First-principles data

When tetragonal NiSn₂ [I4/mcm] is calculated with PET-OMat-S (machine-learned potential), the bulk elastic modulus is 85 GPa. When orthorhombic Cu₂GeSSe₂ [Cmc2₁] is calculated with HSE06, the V/N is 21 Å³ per atom.